NaLa4AuO8 (Cmmm) | HSE06 | computed bandgap 3.72 eV
Y3Mg3CuAuGa (P-6) | r2SCAN | EFG tensor eigenvalue Vzz for Y 4.89 ×10²¹ V/m² | asymmetry parameter of the electric field gradient at Y 0.30 | EFG tensor eigenvalue Vzz for Mg -0.25 ×10²¹ V/m² | asymmetry parameter of the electric field gradient at Mg 0.03 | size of the Mg NMR quadrupolar coupling CQ 1.19 MHz | highest NQR transition frequency for Mg 0.357 MHz
Ba8As5I (I-4) | r²SCAN+rVV10 shifted to the HSE06 gap | refractive index at 589 nm (E ⊥ c) 3.79 | n (E ∥ c, λ = 589 nm) 3.81
LiAg4Cl7 (Cm) | HSE06 | largest absolute integrated magnetization in any Ag atomic sphere 0.25 μ_B | largest absolute integrated magnetization in any Cl atomic sphere 0.20 μ_B
SrBiIn2O6 (R3) | r2SCAN | electron effective mass mn* (density of states) 3.8 mₑ | effective density of states in the conduction band at 300 K 1.9e+20 per cm³ | energy separation to the next conduction band of the same spin 3.02 eV | hole effective mass 7.5 mₑ | hole DOS effective mass 11 mₑ | effective DOS Nv (T = 300 K) 9.6e+20 per cm³
KRhP4O12 (C2/m) | r2SCAN | K 3p orbital occupancy per atom 6.0 | VBM-referenced center of mass of the occupied K 3p partial DOS -11.52 eV | Rh 4d orbital occupancy per atom 7.2 | VBM-referenced center of mass of the occupied Rh 4d partial DOS -1.99 eV | P 3p orbital occupancy per atom 1.0 | VBM-referenced center of mass of the occupied P 3p partial DOS -6.72 eV
ZrTi2Co (Pnma) | r2SCAN | density of states at the Fermi level 0.98 per eV per atom
ordered Sr0.5Ca0.5Zn (P4/mmm) | r2SCAN | avg. Bader charge (Sr) 1.21 e | avg. Bader charge (Ca) 1.30 e | avg. Bader charge (Zn) -1.26 e
Ag3Au2Ga (Pmm2) | r2SCAN | computed bandgap 0.00 eV
KSr2AtO6 (R-3) | r²SCAN shifted to the HSE06 gap | refractive index at 589 nm (E ⊥ c) 1.87 | n (E ∥ c, λ = 589 nm) 1.89
LaY2Sn (P4/mmm) | r2SCAN | density of states at the Fermi level 0.92 per eV per atom
C4H2BrIN2 (Pnma) | r²SCAN with spin–orbit coupling | valence-band spin splitting 0.00 meV | k-linear spin-splitting coefficient of the valence band 0.00 eV Å | conduction band spin-splitting energy 0.00 meV | linear spin-splitting coefficient of the conduction band 0.00 eV Å
CaNi4As2 (R-3m) | r2SCAN | Ni 3d orbital occupancy per atom 8.9 | barycentre of the filled part of the Ni 3d band referenced to the Fermi energy -1.92 eV | As 4s orbital occupancy per atom 1.7 | barycentre of the filled part of the As 4s band referenced to the Fermi energy -12.10 eV | As 4p orbital occupancy per atom 4.1 | barycentre of the filled part of the As 4p band referenced to the Fermi energy -4.35 eV
Sr3In (P4/mmm) | r2SCAN | In 5s orbital occupancy per atom 1.7 | barycentre of the filled part of the In 5s band referenced to the Fermi energy -5.11 eV | In 5p orbital occupancy per atom 3.0 | barycentre of the filled part of the In 5p band referenced to the Fermi energy -1.15 eV
Lu2PbAt2 (P-3m1) | r²SCAN+rVV10 shifted to the HSE06 gap | refractive index in the long-wavelength limit 3.35 | electronic contribution to the dielectric constant 11.2 | refractive index n (λ = 589 nm) 2.43 | Δn (long-wavelength limit) 0.606 | optical anisotropy Δn (589 nm) 1.624 | direct absorption edge (α = 1 μm⁻¹) 1.14 eV
Hf2InN (R3m) | r2SCAN | reflectivity for light of wavelength 450 nm 50 % | reflectivity for light of wavelength 550 nm 49 % | reflectivity for light of wavelength 633 nm 49 % | reflectivity for light of wavelength 650 nm 50 %
LaYRh2In4 (Amm2) | r2SCAN | avg. Bader charge (La) 1.38 e | avg. Bader charge (Y) 1.66 e | avg. Bader charge (Rh) -1.29 e | avg. Bader charge (In) -0.11 e
Na3AlCr2S6 (C2/m) | r2SCAN | size of the Cr NMR quadrupolar coupling CQ 2.50 MHz | highest NQR transition frequency for Cr 1.25 MHz
β-HfMo2O8 (C2/c) | r2SCAN | CBM effective mass 2.00 mₑ
Ni3Ir2 (R-3m) | r2SCAN | Ni-site μ_spin magnitude (incl. SOC) 0.92 μ_B | Ir-site μ_spin magnitude (incl. SOC) 0.43 μ_B | total spin moment (SOC included) 3.42 μB per formula unit
LaTiPt2Cu (I-4m2) | r2SCAN | N_5d(EF) of La in states/(eV·La atom) 0.82 | N_4f(EF) of La in states/(eV·La atom) 0.10 | N_3d(EF) of Ti in states/(eV·Ti atom) 1.67 | N_5d(EF) of Pt in states/(eV·Pt atom) 0.20 | N_3d(EF) of Cu in states/(eV·Cu atom) 0.10
Rb3Tl3HgF8 (R-3m) | HSE06 | computed bandgap 4.12 eV
Y9Mg5Ni4 (P4/mmm) | r2SCAN | avg. Bader charge (Y) 1.24 e | avg. Bader charge (Mg) -0.30 e | avg. Bader charge (Ni) -2.42 e
Ba3PbI2 (C2/c) | r²SCAN+rVV10 | I 5p orbital occupancy per atom 5.7 | barycentre of the filled part of the I 5p band referenced to the Fermi energy -4.93 eV